Simulation summary

r2SCAN meta-GGA gives rhombohedral SrZnO$_2$(11-20) (R-3m) (slab thickness = 3.8 Å) an ionization potential of 5.38 eV.

MS-PBEl predicts that the (010) surface of Cu2HgSiSSe3 (Cm) (12.0 Å film) has an ionization potential of 5.35 eV.

SOGGA gives orthorhombic Bi$_2$O$_2$S(100) (Pnnm) (slab thickness = 3.8 Å) an ionization potential of 4.96 eV.

vdW-DF2 gives the (001) surface of Na2Li2HfO4 (C2/m) (18.4 Å film) an ionization potential of 4.51 eV.

vdW-DF2 predicts that a two-dimensional structure of InCrS$_3$ has an ionization potential of 6.42 eV.

DFT (PBEsol) gives rhombohedral KLaS$_2$(11-20) (R-3m) (slab thickness = 8.5 Å) an ionization potential of 4.48 eV.

DFT (PBEsol) gives orthorhombic ordered Mg$_{0.5}$Cd$_{0.5}$S(110) (Pmc2$_1$) (slab thickness = 14.1 Å) an ionization potential of 6.23 eV.

r2SCAN meta-GGA gives the (100) surface of Ag2Ga2SSe3 (C2) (16.3 Å film) an ionization potential of 6.34 eV.

r2SCAN meta-GGA gives the (010) surface of In3SbS6 (P21/m) (3.8 Å film) an ionization potential of 6.33 eV.

r2SCAN+rVV10 gives monoclinic FeSeS(010) (P2$_1$/c) (slab thickness = 5.5 Å) an ionization potential of 5.25 eV.

SOGGA predicts that rhombohedral InAl$_4$P$_3$Sb$_2$(11-20) (R3m) (slab thickness = 8.2 Å) has an ionization potential of 5.05 eV.

r2SCAN+D3(BJ) predicts that a two-dimensional structure of monoclinic Hf$_3$ZrSe$_6$Te$_2$ (Cm) (2 ML) has an ionization potential of 5.23 eV.